α-Al2O3 (space group R-3c), Hf on Al's site next to interstitial H, charge 0, C3 symmetry by HSE06 at r2SCAN's lattice → H–Hf bond length at the defect 1.723 Å
monoclinic HfO2, F-H pair (F_O–H_i), charge state -2, 4-fold coordinated O site, C1 symmetry by PBEsol at r2SCAN's lattice → length of the shortest H–Hf bond at the defect center 1.926 Å, length of the shortest F–Hf bond at the defect center 2.095 Å